Simulation summary

## Cu3Au-type Cu₃Pd, -2% (001) biaxial strain
PET-OMat-S (machine-learned potential) results
lowest optical phonon frequency at Γ (imaginary shown as negative): 136.4 cm⁻¹

## monoclinic VNbTi₂N₄ in #12, +1.6% (100) biaxial strain
MACE-MPA-0 (machine-learned potential) results
E_strained − E_unstrained: 5.215 meV per atom
mean in-plane normal stress in the tension-positive convention: 5.362 GPa

## tetragonal InNiCuF₆ in #102
r2SCAN meta-GGA results
largest on-site spin moment: 1.720 μB

## trigonal GaInPAs in #156, shear strain of +5.4% between the [1-100] and [11-20] directions
WC results
E_strained − E_unstrained: 7.189 meV per atom
shearing stress (τ): 1.792 GPa

## HfSnTe4 in I-4, -2.4% biaxial strain in the (001) plane
optB88-vdW results
calculated energy gap: 0.23 eV

## HgGeS2, sheet
r²SCAN+rVV10 results
remark: doubtful
E_vac − E_VBM: 6.01 eV

## tetragonal SnTiPb₂O₆ in #123
GGA-PBE results
elastic stiffness coefficient c33: 260.0 GPa
elastic stiffness coefficient c44: 84.52 GPa

## cubic PdSi in #216, at 12 GPa
GGA-PBEsol results
length of lattice vector a: 5.219 Å
density: 6.285 g cm⁻³
mean NN distance: 2.260 Å
mean distance d_avg of the 4 nearest atoms from the Pd site: 2.260 Å
experiment: PdSi (MnP type, Pnma) at ambient pressure: density 7.76 g/cm³